With HSE06, we obtain for a (100)-oriented surface of CaGa2SiN4 (I-42m, no. 121) (film thickness 12.3 Å) a theoretical minimum direct band gap of 1.493 eV. With HSE06, we obtain for a (10-10)-oriented surface of LuPtSn (P-62m, no. 189) (film thickness 12.8 Å) a density of states within about 0.2 eV of the Fermi energy of 0.422 states/eV per atom. With LDA, we obtain for a (110)-oriented surface of RhPt3 (P4/mmm, no. 123) (film thickness 3.9 Å) a vacuum work function of 5.87 eV. Calculations on a (001)-oriented surface of Pt4Sn (Imma, no. 74) (film thickness 7.3 Å) with r2SCAN+SOC yield a vacuum work function of 5.01 eV.